Q: What does DFT (r2SCAN) give for Hf₂₇Li₉N₃₂(0001) surface (space group #166)?
A: The γ_surf is 0.40 J/m2.

Task: estimate the r2SCAN+rVV10 result for InNaSe₂(101̄4) surface (space group #166).
Answer: γ_surf 0.39 J/m2